HISS predicts that O_i in a-In-Ga-O (In:Ga = 1:1) (site hosting a peroxide anion at net defect charge 0, cation–O distances 1.90 Å (Ga), 2.18 and 2.53 Å (both In) for one atom, 2.13 and 2.43 Å (both In) for the other) (remark: a learned potential made the glass; not checked against measurements, and a related check on crystals missed; a single hole may be bound too weakly; one site in one model; a lower form of another sort isn't counted) has a charge-state transition level (-/0) under the CBM of 0.82 eV, a charge-state transition level (2-/-) under the CBM of 2.12 eV, a charge-state transition level (-/0) referenced to the VBM of 2.75 eV and a charge-state transition level (2-/-) referenced to the VBM of 1.44 eV. HISS predicts that Cl occupying the oxygen site in a-InGaZnO4 cooled from the melt at 270 K/ps (oxygen site, nearest neighbors in the defect-free cell: Ga 1.84 Å, Zn 2.05 Å, In 2.14 Å, Zn 2.18 Å) (remark: a learned potential made the glass; not checked against measurements; one site in one model; one of its charges may have a lower form; includes a lasting rearrangement of the glass) has a charge-state transition level (-/+) under the CBM of -0.30 eV. HSE06 predicts that amorphous indium gallium zinc oxide (In:Ga:Zn = 1:1:2 in atomic ratio) with interstitial oxygen (where the defect of charge 0 is a peroxide species, first O coordinated to Ga at 1.89 and 1.97 Å, second to Zn at 2.10 Å and In at 2.14 Å) (remark: a learned potential made the glass; not checked against measurements, and a related check on crystals missed; a single hole may be bound too weakly; one site in one model; includes a lasting rearrangement of the glass; a lower form of another sort isn't counted) has a charge-state transition level (2-/-) under the CBM of 1.76 eV and a charge-state transition level (2-/-) referenced to the VBM of 0.81 eV. HISS gives the fluorine-on-oxygen substitutional defect in amorphous indium-gallium-zinc oxide (In:Ga:Zn molar ratio of 1:3:2) (3-fold O site, pre-defect distances 1.84/1.85 Å to Ga and 1.99 Å to Zn) (remark: a learned potential made the glass; not checked against measurements; one site in one model; one of its charges may have a lower form; the ion has left its site, so it's more like an interstitial near a neutral vacancy; it settled at another place or with other bonds) a charge-state transition level (-/+) under the CBM of 0.06 eV. HSE06 (relaxed in HSE06) gives O_i in a-Ga-Zn-O (Ga:Zn = 1:1) (site hosting a peroxide anion at net defect charge 0, cation–O distances 1.93 Å (Ga) and 2.02 Å (Zn) for one atom, 1.96 and 1.96 Å (both Zn) for the other) (remark: a learned potential made the glass; not checked against measurements, and a related check on crystals missed; one site in one model; may include the glass's own relaxation) a charge-state transition level (-/0) under the CBM of 1.25 eV, a charge-state transition level (2-/-) under the CBM of 1.61 eV, a charge-state transition level (2-/0) referenced to the VBM of 1.74 eV, a charge-state transition level (-/0) referenced to the VBM of 1.92 eV and a charge-state transition level (2-/-) referenced to the VBM of 1.56 eV. HISS predicts that interstitial molecular O2 in amorphous In-Ga-Zn-O with In:Ga:Zn of 4:2:3 (at a site beside a void where it rests at charge 0 as a triplet O2 molecule, with O bonded to Zn at 2.32 Å, Zn at 2.37 Å, and O bonded to Zn at 2.23 Å) (remark: a learned potential made the glass; not checked against measurements, and a related check on crystals missed; one site in one model; includes a lasting rearrangement of the glass) has a charge-state transition level (2-/-) under the CBM of 0.64 eV. HSE06 predicts that magnesium in an interstitial position (Mg_i) in alpha-quartz GeO2 (remark: a lower state may be missing; the host's gap may be too narrow; this method missed its lab check) has a charge-state transition level (0/2+) under the CBM of 1.53 eV. HSE06 gives C on N's site beside a vacancy of N in free-standing monolayer h-BN (remark: the conduction band edge is a weakly bound state; such values missed their lab check) a charge-state transition level (0/+) under the CBM of 5.10 eV and a charge-state transition level (-/0) under the CBM of 0.85 eV. HSE06 predicts that self-trapped holes (a peroxide at charge +2) in amorphous Ga-Zn oxide (Ga:Zn = 1:2) (on atoms up to a few Å from an O site at the VB top, whose original bonds to Zn measured 1.94, 1.95, 1.99 and 2.04 Å) (remark: a learned potential made the glass; not checked against measurements, and a related check on crystals missed; a single hole may be bound too weakly; one site in one model) has a charge-state transition level (+/2+) under the CBM of 2.17 eV, a charge-state transition level (0/+) under the CBM of 2.55 eV, a charge-state transition level (+/2+) referenced to the VBM of 0.60 eV and a charge-state transition level (0/+) referenced to the VBM of 0.22 eV. r2SCAN predicts that interstitial O in amorphous In-Ga-Zn oxide (In:Ga:Zn = 2:1:2) (at a site where it rests at charge 0 as a peroxide ion, with O bonded to Zn at 2.00 Å, In at 2.14 Å, and O bonded to Zn at 1.93 Å, In at 2.27 Å) (remark: a learned potential made the glass; not checked against measurements, and a related check on crystals missed; a single hole may be bound too weakly; one site in one model; includes a lasting rearrangement of the glass) has a charge-state transition level (2-/-) under the CBM of 0.54 eV and a charge-state transition level (2-/-) referenced to the VBM of 0.67 eV. HSE06 predicts that self-trapped holes (a peroxide at charge +2) in amorphous Ga-Zn oxide (Ga:Zn = 5:1) (on atoms within a few Å of an O site at the top of the valence band, originally bonded to Ga at 1.82 Å, Ga at 1.86 Å, Ga at 1.92 Å) (remark: a learned potential made the glass; not checked against measurements, and a related check on crystals missed; one site in one model) has a charge-state transition level (0/2+) under the CBM of 2.62 eV and a charge-state transition level (0/2+) referenced to the VBM of 0.91 eV. DD-RSH-CAM gives an indium dopant on a molybdenum site (In_Mo) in 2H-MoS2 (P63/mmc) (remark: a lower state may be missing; this method missed its lab check) a charge-state transition level (2-/-) under the CBM of 0.37 eV.